First-principles data

crystal & space group & theory & remark & relative energy E$_{rel}$ (reference: P213 structure) [meV atom⁻¹] \\
\hline
PtTi & Pnma & LDA (VWN) & doubtful: it includes the strain energy of another functional's geometry & -147.0 \\